Within HSE06 hybrid DFT, tetragonal TiW2CrN2 [P4mm, no. 99] is found to have a density of states within about 0.2 eV of the Fermi energy of 0.218 states/eV per atom.

Within vdW-DF-C09, Hf2PdCu2 [P4/mbm] is found to have a density of states within about 0.2 eV of the Fermi energy of 0.782 states/eV per atom.

the orthorhombic HfRhSi(100) surface [Pnma, no. 62] (12.9 Å thick film) was studied in DFT-LDA, where its density of states within about 0.2 eV of the Fermi energy equals 0.634 states/eV per atom.

Within r2SCAN meta-GGA, the orthorhombic Sc2Ni2Si(100) surface [Immm, no. 71] (7.8 Å thick film) is found to have a density of states within about 0.2 eV of the Fermi energy of 0.734 states/eV per atom.

Within MS0, a thin (100)-oriented layer of Ag8Ge (with a thickness of about 9 Å) is found to have a density of states within about 0.2 eV of the Fermi energy of 0.272 states/eV per atom.

Within r2SCAN meta-GGA, tetragonal AgCu9 [P4/m, no. 83] is found to have a density of states within about 0.2 eV of the Fermi energy of 0.279 states/eV per atom.

Within PBEsol+SOC, the (101) surface of Fe5AlSi4 [P4/mmm] (5.4 Å film) is found to have a density of states within about 0.2 eV of the Fermi energy of 0.747 states/eV per atom, a maximum atom-resolved spin moment of 2.212 μ_B and a maximum absolute site-resolved orbital moment m_orb of 0.068 μ_B.

Within HSE06 hybrid DFT, the tetragonal SrMgPdSi2(100) surface [I-4m2, no. 119] (6.3 Å thick film) is found to have a density of states within about 0.2 eV of the Fermi energy of 0.315 states/eV per atom.

Within DFT (PBEsol), the (10-10) surface plane of hexagonal rhenium trioxide (ReO3) [P6/mmm, no. 191] (12.3 Å thick film) is found to have a density of states within about 0.2 eV of the Fermi energy of 0.252 states/eV per atom.

orthorhombic ScCuGa2 [Cmcm, no. 63] was studied in DFT (PBEsol), where its density of states within about 0.2 eV of the Fermi energy equals 0.427 states/eV per atom, its Hill-averaged shear modulus GH equals 60.36 GPa, its Young's modulus (Voigt–Reuss–Hill average) equals 152.1 GPa, its Poisson's ratio νH in the Hill approximation equals 0.260, its longitudinal acoustic velocity (polycrystalline average) equals 5.310 km/s and its isotropic aggregate VS equals 3.023 km/s.

Within r2SCAN+rVV10, the tetragonal Sc5Pd4Zn(101) surface [P4/mmm, no. 123] (9.6 Å thick film) is found to have a density of states within about 0.2 eV of the Fermi energy of 0.705 states/eV per atom.

The (11-20) surface of TiCoSi4 [R-3m] (5.4 Å film) was studied in r2SCAN meta-GGA, where its density of states within about 0.2 eV of the Fermi energy equals 0.528 states/eV per atom.